First-principles data

CeRu4B4 (I41/acd)
functional: DFT-r2SCAN
bare plasma frequency ω_pl: 1.16 eV
Fermi-surface rms average of v_F: 2.08 ×10⁵ m/s
ρλ: 91.1 ×10⁻¹⁶ Ω m²
ω_p,min: 1.04 eV
max. plasma freq.: 1.38 eV
ρλ product along the best axis: 81.8 ×10⁻¹⁶ Ω m²

Ga₄PtCoSc₂ (Amm2, No. 38)
functional: DFT-r2SCAN
bare plasma frequency ω_pl: 3.31 eV
Fermi-surface rms average of v_F: 3.74 ×10⁵ m/s
ρλ: 18.2 ×10⁻¹⁶ Ω m²
ω_p,min: 2.45 eV
max. plasma freq.: 4.27 eV
ρλ product along the best axis: 11.3 ×10⁻¹⁶ Ω m²

SrLa2Pt9 (R-3m)
functional: DFT-r2SCAN
bare plasma frequency ω_pl: 3.07 eV
Fermi-surface rms average of v_F: 3.31 ×10⁵ m/s
ρλ: 18.8 ×10⁻¹⁶ Ω m²
ω_p,min: 2.19 eV
max. plasma freq.: 3.43 eV
ρλ product along the best axis: 15.3 ×10⁻¹⁶ Ω m²

Ag3GeO4 (P-43n)
functional: DFT-r2SCAN
bare plasma frequency ω_pl: 0.97 eV
Fermi-surface rms average of v_F: 1.28 ×10⁵ m/s
ρλ: 76.0 ×10⁻¹⁶ Ω m²
spin polarization of the current: -95 %

SnNi₂Ca₆ (Immm, No. 71)
functional: DFT-r2SCAN
bare plasma frequency ω_pl: 1.91 eV
Fermi-surface rms average of v_F: 2.92 ×10⁵ m/s
ρλ: 43.6 ×10⁻¹⁶ Ω m²
ω_p,min: 1.43 eV
max. plasma freq.: 2.57 eV
ρλ product along the best axis: 28.2 ×10⁻¹⁶ Ω m²

SnNiZr (P6₃mc, No. 186)
functional: DFT-r2SCAN
bare plasma frequency ω_pl: 1.46 eV
Fermi-surface rms average of v_F: 2.88 ×10⁵ m/s
ρλ: 85.6 ×10⁻¹⁶ Ω m²
ω_p,min: 1.06 eV
max. plasma freq.: 1.62 eV
ρλ product along the best axis: 76.5 ×10⁻¹⁶ Ω m²

In₃Ti₄Hf (P4/mmm, No. 123)
functional: DFT-r2SCAN
bare plasma frequency ω_pl: 2.01 eV
Fermi-surface rms average of v_F: 2.18 ×10⁵ m/s
ρλ: 28.6 ×10⁻¹⁶ Ω m²
ω_p,min: 1.53 eV
max. plasma freq.: 2.20 eV
ρλ product along the best axis: 24.2 ×10⁻¹⁶ Ω m²

NbSiTe (P4/nmm, No. 129)
functional: r²SCAN+rVV10
bare plasma frequency ω_pl: 3.45 eV
Fermi-surface rms average of v_F: 4.68 ×10⁵ m/s
ρλ: 20.2 ×10⁻¹⁶ Ω m²
ω_p,min: 1.71 eV
max. plasma freq.: 4.05 eV
ρλ product along the best axis: 14.7 ×10⁻¹⁶ Ω m²

Sn₃RhNi₂La₃ (P6̄2m, No. 189)
functional: DFT-r2SCAN
bare plasma frequency ω_pl: 2.65 eV
Fermi-surface rms average of v_F: 4.06 ×10⁵ m/s
ρλ: 29.5 ×10⁻¹⁶ Ω m²
ω_p,min: 2.33 eV
max. plasma freq.: 3.20 eV
ρλ product along the best axis: 19.7 ×10⁻¹⁶ Ω m²

Hf3ZrC4 (Pm-3m)
functional: DFT-r2SCAN
bare plasma frequency ω_pl: 3.27 eV
Fermi-surface rms average of v_F: 6.58 ×10⁵ m/s
ρλ: 32.5 ×10⁻¹⁶ Ω m²

Ga₅Pt₂Ti₄ (P2/m, No. 10)
functional: DFT-r2SCAN
bare plasma frequency ω_pl: 2.13 eV
Fermi-surface rms average of v_F: 2.87 ×10⁵ m/s
ρλ: 35.1 ×10⁻¹⁶ Ω m²
ω_p,min: 1.81 eV
max. plasma freq.: 2.31 eV
ρλ product along the best axis: 30.7 ×10⁻¹⁶ Ω m²

La3Ni8Zn (R3m)
functional: DFT-r2SCAN
bare plasma frequency ω_pl: 1.99 eV
Fermi-surface rms average of v_F: 2.08 ×10⁵ m/s
ρλ: 28.1 ×10⁻¹⁶ Ω m²
ω_p,min: 1.41 eV
max. plasma freq.: 2.22 eV
ρλ product along the best axis: 22.8 ×10⁻¹⁶ Ω m²